DFT results

formula, symmetry, functional, result
monoclinic AsSeCl, #14, hybrid DFT (HSE06), calculated band gap 1.95 eV
monoclinic copper(II) hydrogen sulfate (Cu(HSO4)2), #14, DFT (r2SCAN), hole effective mass along b 2.3 m0; hole eff. mass (13° from [101]) 2.7 m0; hole eff. mass (18° from [10−1]) 12 m0
tetragonal RhIrAl2, #123, DFT (r2SCAN), imaginary part of the interband dielectric function at 3 eV 12; imaginary part of the interband dielectric function at 5 eV 6.4
triclinic RbMn(PO4)2, #2, r2SCAN+U, rubidium 4p occupation number per atom 6.0; occupied Rb 4p band center relative to the valence band maximum -7.78 eV; manganese 3d occupation number per atom 4.7; occupied Mn 3d band center relative to the valence band maximum -4.35 eV; phosphorus 3p occupation number per atom 1.0; occupied P 3p band center relative to the valence band maximum -4.93 eV
Mg2Pd5P, Pbam, DFT (r2SCAN), formation energy per atom -0.63 eV per atom
monoclinic ordered CdSiAs0.5P1.5, #5, hybrid DFT (HSE06), calculated E_g^dir 1.91 eV; calculated band gap with SOC 1.90 eV
orthorhombic Pd2Au3In, #70, DFT (r2SCAN), imaginary part of the interband dielectric function at 3 eV 9.0; imaginary part of the interband dielectric function at 5 eV 5.6
Rb2NaAlO3, C2/m, DFT (r2SCAN), Na-site V_zz -0.60 ×10²¹ V/m²; η_Q(Na) 0.61; Na quadrupolar coupling constant C_Q (absolute value) 1.52 MHz; highest pure quadrupole resonance frequency of sodium 0.806 MHz; Al-site V_zz 3.10 ×10²¹ V/m²; η_Q(Al) 0.12
triclinic AgNbS4, #1, DFT (r2SCAN), incompressibility 27 GPa
trigonal La9In3C2, #164, DFT (r2SCAN), average volume of lanthanum atoms by Bader partitioning 27.6 Å^3; average volume of indium atoms by Bader partitioning 46.2 Å^3; average volume of carbon atoms by Bader partitioning 16.7 Å^3
cubic LaCr3Ti4O12, #204, r2SCAN+U, CIELAB lightness 51; color coordinate a* -1; b* (CIELAB color) 9; C*_ab 9
monoclinic Ba6RhN2, #12, r2SCAN+rVV10, density 4.74 g/cm³
hexagonal TaV, #194, DFT (r2SCAN), incompressibility 209 GPa
monoclinic Ca6Pd2AuN, #14, DFT (r2SCAN), calculated band gap 0.00 eV
orthorhombic rubidium manganate (Rb2MnO4), #62, r2SCAN+U, shear elastic modulus 14.8 GPa; elastic modulus 37.9 GPa; Poisson's ratio ν 0.28; density 3.75 g/cm³; bulk modulus 28.4 GPa; universal elastic anisotropy index 0.07
filled beta-Mn-type Mo3Pd2N, -, DFT (r2SCAN), N quadrupolar coupling constant C_Q (absolute value) 0.167 MHz; highest pure quadrupole resonance frequency of nitrogen 0.125 MHz
triclinic C9H6N6, #2, r2SCAN+rVV10, incompressibility 13 GPa
monoclinic FeUBr6, #12, r2SCAN+U+rVV10, absolute value of the spin moment μ_S at the Fe site (SOC included) 3.64 μ_B; absolute value of the spin moment μ_S at the U site (SOC included) 1.82 μ_B
triclinic ordered Ba0.25Sr0.75BiO3, #1, DFT (r2SCAN), DOS effective mass m_d* of the conduction band 0.41 m0; conduction band effective density of states N_c at 300 K 6.7e+18 cm^-3; energy difference between the first and second conduction bands 0.08 eV; hole effective mass m_p* 1.1 m0; hole DOS mass m_dh 3.0 m0; effective valence band density of states (300 K) 1.3e+20 cm^-3
orthorhombic CaMg2Rh, #62, DFT (r2SCAN), Ca-3d N(E_F) per eV per Ca atom 0.39; Rh-4d N(E_F) per eV per Rh atom 0.37
hexagonal Ti6Sn2S, #189, DFT (r2SCAN), mean atoms-in-molecules (AIM) charge on Ti 0.87 e; mean atoms-in-molecules (AIM) charge on Sn -1.60 e; mean atoms-in-molecules (AIM) charge on S -2.05 e
orthorhombic K2AgCdCl5, #36, r2SCAN+rVV10, average volume of potassium atoms by Bader partitioning 20.4 Å^3; average volume of silver atoms by Bader partitioning 22.3 Å^3; average volume of cadmium atoms by Bader partitioning 16.3 Å^3; average volume of chlorine atoms by Bader partitioning 30.0 Å^3
LaIr2Sn2, I4/mmm, DFT (r2SCAN), Fermi-level density of states 0.68 per eV per atom
rhombohedral Hf2BSe, #166, DFT (r2SCAN), average volume of hafnium atoms by Bader partitioning 13.4 Å^3; average volume of boron atoms by Bader partitioning 16.9 Å^3; average volume of selenium atoms by Bader partitioning 24.4 Å^3